Compound  System  Theory  Remark  Orders of magnitude by which uptake on Ru(0001) is faster than on SiO2 at 150 °C  Orders of magnitude by which uptake on Ru(0001) is faster than on SiO2 at 250 °C  Orders of magnitude by which uptake on Ru(0001) is faster than on SiO2 at 350 °C
bare Ru(0001) versus amorphous SiO2 with 4.1 OH per nm²  initial uptake of triisobutylaluminium with no inhibitor, precursor at 10 Pa  transition-state theory on optB88-vdW//r2SCAN+rVV10 (no better than guessing on published processes)  r2SCAN+rVV10 missed its lab check on sticking probabilities; first steps on ideal surfaces, not a film's selectivity; one patch of a glass that a learned potential made; the slab has a lower form; this approach missed its lab check on selectivity; uptake on Ru(0001) may be too high  0.0  0.0  0.0